Calculated properties

compound & space group & theory & result \\
\hline
La3PbC & Pm-3m & r²SCAN & density 7.34 g/cm³; energy above competing phases -37 meV/atom; cohesive energy 5.03 eV/atom; states at Fermi level 0.49 per eV per atom \\
Na$_{4}$BaTe$_{2}$ & R$\bar{3}$m & r²SCAN+rVV10 & density 3.03 g/cm³; energy above competing phases 89 meV/atom; cohesive energy 2.67 eV/atom; states at Fermi level 0.13 per eV per atom \\
CsCu$_{3}$O$_{2}$ & P$\bar{3}$m1 & r²SCAN & density 4.68 g/cm³; energy above competing phases -13 meV/atom; cohesive energy 3.83 eV/atom \\
NaPd2In & Fm-3m & r²SCAN & density 8.50 g/cm³; energy above competing phases 38 meV/atom; cohesive energy 3.32 eV/atom; states at Fermi level 0.43 per eV per atom \\
Zr$_{5}$NiBi$_{3}$ & P6$_{3}$/mcm & r²SCAN & density 9.66 g/cm³; energy above competing phases -44 meV/atom; cohesive energy 4.95 eV/atom; states at Fermi level 0.70 per eV per atom \\
ZrTe$_{4}$ & P4/mcc & r²SCAN+rVV10 & density 6.34 g/cm³; energy above competing phases 19 meV/atom; cohesive energy 3.86 eV/atom; states at Fermi level 0.23 per eV per atom \\
ZnInSbTe & R3m & r²SCAN+rVV10 & density 5.64 g/cm³; energy above competing phases 43 meV/atom; cohesive energy 2.73 eV/atom \\
SrIn$_{2}$As$_{2}$ & P6$_{3}$/mmc & r²SCAN & density 5.44 g/cm³; energy above competing phases -62 meV/atom; cohesive energy 3.27 eV/atom; states at Fermi level 0.00 per eV per atom \\
CaAlGe & P$\bar{6}$m2 & r²SCAN+rVV10 & density 3.42 g/cm³; energy above competing phases 44 meV/atom; cohesive energy 3.87 eV/atom; states at Fermi level 0.33 per eV per atom \\
CsInAs & P4/nmm & r²SCAN+rVV10 & density 5.21 g/cm³; cohesive energy 2.63 eV/atom; states at Fermi level 0.323 per eV per atom \\
LiSc2CoC4 & Immm & r²SCAN & density 4.01 g/cm³; energy above competing phases 110 meV/atom; cohesive energy 5.87 eV/atom; states at Fermi level 0.24 per eV per atom \\
HgSbO3 & P-31m & r²SCAN+rVV10 & density 6.78 g/cm³; cohesive energy 3.62 eV/atom \\